Task: estimate the r2SCAN+rVV10 result for a surface Mo atom (bonded to H and 10 Mo, and to C of the adsorbate; level with the adsorbate-free surface's top heavy atom) beside reacted AlEt3 (split into C4H10Al (on Mo) and C2H5 (on Mo)) on bare Mo(110) (coverage 0.89 per nm²) (remark: other products may be lower).
Answer: bond length Mo-H 2.08 Å, shortest bond length Mo-Mo 2.66 Å, longest bond length Mo-Mo 3.16 Å and bond length Mo-C (to the adsorbate) 2.40 Å